Simulation summary

crystal & space group & system & theory & remark & result & experiment \\
\hline
hexagonal CaAl$_{2}$ intermetallic & P6/mmm & initial structure: P$\bar{3}$m1 & r2SCAN & - & density 2.286 g/cm³; mean distance to the nearest neighbour 2.852 Å; lattice constant a 4.601 Å; lattice constant c 3.727 Å; shortest distance from Al to another atom 2.656 Å & CaAl2 (Fd-3m): density 2.405 g/cm³ (X-ray density) \\
tetragonal ordered AlP$_{0.5}$As$_{0.5}$ & P$\bar{4}$m2 & - & LDA & - & volume 21.1 Å³/atom & - \\
monoclinic ordered Sn$_{0.25}$Ge$_{0.75}$Se & Cm & - & PBEsol & - & volume 22.9 Å³/atom & - \\
hexagonal Ti$_{6}$AlSiC$_{4}$ & P$\bar{6}$m2 & (0001) biaxial strain, ε = +2% & PBEsol & doubtful: the average over energy may be far from the value at the Fermi level itself, and can even change the other way & density of states within about 0.4 eV of the Fermi level 0.313 states/eV per atom & - \\
orthorhombic SnCd$_{2}$Se$_{2}$Te & Immm & - & PBE & - & volume 27.0 Å³/atom & - \\
cassiterite (SnO$_{2}$) & - & -3% uniaxial strain parallel to [001] & PBEsol & - & mean transverse strain 1.121 % & - \\
tetragonal LaCuOSe & P4/nmm & +2% uniaxial strain parallel to [100] & HSE06 & - & theoretical band gap 2.60 eV & unstrained LaCuOSe (P4/nmm): band gap 2.8 eV (direct) \\
TiNiGe2Si2 & F222 & - & SevenNet-0 (machine-learned potential) & - & formation energy -0.19 eV/atom & - \\
TiSi7C8 & P3m1 & - & PBE & - & theoretical smallest direct gap 1.619 eV & - \\
tetragonal ordered Sc$_{0.5}$In$_{0.5}$N & P4/mmm & -1% uniaxial strain parallel to [001] & PET-MAD-S 1.6 (machine-learned potential) & - & lowest optical phonon at the zone centre (negative if imaginary) 169.4 cm⁻¹ & - \\
tetragonal barium hafnium titanium oxide Ba$_{3}$HfTiO$_{7}$ & I4mm & - & PBEsol & - & volume 14.9 Å³/atom & - \\
trigonal ordered Ga$_{0.75}$Al$_{0.25}$As$_{0.5}$Sb$_{0.5}$ & P3m1 & - & SCAN & - & theoretical band gap 0.00 eV & - \\